{"formula": "methylated amorphous SiO₂ with 2.8 Si-CH₃/nm² and 1.4 OH/nm² (model of SiOCH)", "case": "reaction O-H* + HfCpCl3 → O-HfCl3* + CpH (HfCpCl3 = trichloro(cyclopentadienyl)hafnium), 1.45 nm² supercell, gas pressure 10 Pa", "xc": "transition-state theory on r2SCAN+rVV10", "remark": "this method missed its lab check on sticking probabilities; one patch of a glass that a learned potential made; the slab may have a lower form; with estimated vibrations", "log10 of the prefactor of the reaction from the adsorbed state in s⁻¹ (250 °C)": 12.8, "log10 of the rate constant of the reaction from the adsorbed state in s⁻¹ (250 °C)": 2.5}
{"formula": "*Ta(CH₂)(CH₃) → *Ta(CH₃) + *CH₂ on the Si-terminated (101̄2) facet of TaSi₂", "xc": "harmonic transition-state theory on rev-vdW-DF2", "remark": "this method missed its lab check on barriers; the surface itself rearranges", "log10 of the backward rate constant in s⁻¹ (300 °C, per site at unit coverages)": 4.6}
{"formula": "LaRh₃Ga₂", "sg": "#191", "case": "r2SCAN-optimized geometry", "xc": "r2SCAN + Boltzmann transport with a constant mean free path", "remark": "not checked against measurements", "transverse orbital magnetoresistance Δρ/ρ (averaged over three axes, with field times mean free path at 100 T nm) [%]": 1.3, "transverse orbital magnetoresistance Δρ/ρ (averaged over three axes, with field times mean free path at 1000 T nm) [%]": 29, "longitudinal orbital magnetoresistance Δρ/ρ (averaged over three axes, with field times mean free path at 100 T nm) [%]": 0.74, "longitudinal orbital magnetoresistance Δρ/ρ (averaged over three axes, with field times mean free path at 1000 T nm) [%]": 12}
{"formula": "P on Se's site beside a vacancy of Se across the layer in free-standing monolayer 2H-WSe2", "xc": "r2SCAN+rVV10", "remark": "not checked against measurements", "binding energy (positive if they attract) (between neutral defects) [eV]": 0.17}
{"formula": "N_O in low-density a-InGaZnO₄ (5.24 g/cm³)", "case": "in place of an O atom that was bonded to Zn at 2.02 and 2.04 Å and In at 2.22 and 2.23 Å, Fermi level at the bottom of the conduction band, with 1/2 N₂ and 1/2 O₂ as references", "xc": "DD-PBE0", "remark": "a learned potential made the glass; not checked against measurements, and a related check on crystals missed; one site in one model; includes a lasting rearrangement of the glass", "formation energy (charge +1) [eV]": 6.39}
{"formula": "monoclinic hafnium(IV) oxide", "case": "Hᵢ-La(Hf) pair, N↑ − N↓ equivalent to 2 μB at q = +2 and 1 μB at q = +1", "xc": "DD-r2SCAN", "remark": "the same atoms are lower as another defect; from an extrapolated curve; such values missed their lab check", "relaxation energy (charge +2, from the geometry of charge +1) [eV]": 1.13, "Huang Rhys factor (charge +2, from the geometry of charge +1)": 36}
{"formula": "gas-phase reaction Al(EtCp)Cl2 → Al(cyclo[C(CH2)CHCHCHCH])Cl2 + CH3", "xc": "a collision-limit estimate on ωB97M(2)//PBE0-D3(BJ) with Lindemann falloff", "remark": "not checked against measurements", "log10 of an upper bound on the rate constant in s⁻¹ (300 °C, in 100 Pa of N2)": -12.2}
{"formula": "a regular Si-Si bond with added Cl near the interface of SiO2 on Si(001) (model 2)", "case": "1.9 Å into the Si from interface 1", "xc": "HSE06", "remark": "one site in one model; the passivant doesn't stay bonded at the defect; not checked against measurements", "binding energy (positive if bound) relative to a free Cl atom (Fermi level at mid-gap of Si) [eV]": 1.51, "binding energy (positive if bound) relative to a free Cl atom (Fermi level at the CBM of Si) [eV]": 2.07}
{"formula": "the gas-phase dissociation MoOCl(OiPr) → MoO(OiPr) + Cl", "xc": "r2SCAN-D4//ωB97X-D3(BJ)", "remark": "not checked against measurements", "bond dissociation energy at 0 K [eV]": 4.39}
{"formula": "otherwise adsorbate-free Si(001)-(2×1)", "case": "reaction BH2* → BH* + H* (decomposition of an adsorbed fragment; the group's H moves to a surface Si atom that is three or more bonds from its site, and its B atom bonds to a surface Ge atom that is bonded to its site) at the two atoms of one dimer (Ge-BH2 and Ge-H), in-plane supercell area 2.36 nm²", "xc": "r2SCAN+rVV10", "remark": "a state with two lone dangling bonds may have a lower, spin-polarized form; the surface rearranged as it relaxed", "zero-point correction to the reaction energy [eV]": -0.03}
{"formula": "wurtzite Al₀.₆₇Sc₀.₃₃N with 2.08% Mg and 2.08% Ti on the cation sublattice", "case": "zero stress, one Al₃₀Sc₁₆TiMgN₄₈ special quasirandom structure (SQS)", "xc": "LDA", "remark": "the same calculation in r2SCAN+rVV10 missed its lab check", "optical permittivity perpendicular to c": 5.45, "optical permittivity along c": 5.80}
{"formula": "4H-SiC:Al (P63mc, [Al] = 3.0×10²¹ cm⁻³, 6.25% of Si sites)", "case": "dopants: neutral and periodic, site: hexagonal, neighbors: 4 C, lattice: undoped r2SCAN, site symmetry: 3m, SOC: off", "xc": "HSE06 on r2SCAN geometries", "remark": "not checked against measurements; another form is close in energy, and other methods may prefer it", "Fermi level below the valence band edge (undoped host with as many holes in jellium) [eV]": 0.387}
{"formula": "Ni(iPr-dad)2 adsorbed on Ni-terminated δ-Ni2Si(100) (axes b < a < c)", "case": "iPr-dad: 1,4-diisopropyl-1,4-diazabutadiene", "xc": "rev-vdW-DF2", "C-H bond length within the adsorbate [Å]": 1.15}
{"formula": "gaseous Fe(CO)4(thf)", "case": "thf: tetrahydrofuran", "xc": "PBE0-D3(BJ)", "dipole moment [D]": 5.73, "HOMO energy [eV]": -6.24, "calculated HOMO-LUMO gap [eV]": 4.69, "zero-point energy [kJ/mol]": 403.5, "standard entropy at 298 K [J/(mol K)]": 522, "harmonic wavenumber of the strongest infrared band [cm-1]": 2059}
{"formula": "HfSiO₄ glass", "case": "reaction Si-O + H2 → Si-H + H-O of one molecule with one Si-O bond, attack on Si with 4 O ligands, at one bond of length 1.59 Å selected for a low TS, leaving O attached to 1 Si and 1 Hf at 103° relative to the bond", "xc": "r2SCAN+rVV10", "remark": "barely checked against measurements; a learned potential made the glass; probably about 0.2 eV too low, to judge by coupled cluster on molecules; the search is unsure in glasses with a metal; the attacked bond doesn't fully break", "transition-state energy (relative to the free gas and the empty glass) [eV]": 1.58, "activation barrier (from the molecule's lowest state beside the bond) [eV]": 1.56}
{"formula": "a-InGaZnO (In:Ga:Zn = 2:2:1)", "case": "hydroxyl's H at interstitial H (charge +1)", "xc": "r²SCAN", "remark": "such values missed their lab check, which had only other elements; a learned potential made the glass; some sites include a lasting rearrangement of the glass", "size of the quadrupole coupling C_Q of ²H (mean over the 3 sites where its O is bonded to 2 In and 1 Ga) [MHz]": 0.256, "size of the quadrupole coupling C_Q of ²H (mean over the 4 sites where its O is bonded to 2 In and 1 Zn) [MHz]": 0.240, "size of the quadrupole coupling C_Q of ²H (mean over the 3 sites where its O is bonded to 3 In) [MHz]": 0.217, "size of the quadrupole coupling C_Q of ²H (mean over the 5 sites where its O is bonded to 1 In and 1 Ga) [MHz]": 0.179, "size of the quadrupole coupling C_Q of ²H (mean over the 4 sites where its O is bonded to 1 In, 1 Ga and 1 Zn) [MHz]": 0.264, "size of the quadrupole coupling C_Q of ²H (mean over the 3 sites where its O is bonded to 1 In and 1 Zn) [MHz]": 0.249}